Q: What does r2SCAN+rVV10 give for a freestanding anatase (I41/amd) TiO2 (110) slab with 13 cation layers (before adsorption) (remark: not checked against measurements; these methods wrongly put other TiO2 phases below rutile)?
A: The energy relative to the bulk rutile (P42/mnm) phase is 368.2 meV per cation and the energy of the crystal that it was cut from relative to the bulk rutile (P42/mnm) phase is -4.3 meV per cation.